crystal, system, theory, remark, "binding energy (positive = bound) relative to interstitial F located 6.6 Å into the Si, with the Fermi level at the Si valence band maximum [eV]", energy required to move the bound F to an interstitial site 6.6 Å into the Si when the Fermi level lies at mid-gap of Si [eV], binding energy relative to interstitial F at a depth of 6.6 Å in the Si (positive if bound) with the Fermi level at the Si conduction band minimum [eV]
O vacancy with added F near the interface of HfO2/SiO2 on Si(001) (model 2), "distance from interface 1 0.0 Å, within Si, upper (001) face adjoining SiO2", HSE, one site in one model; not checked against measurements, 1.61, 1.61, 1.71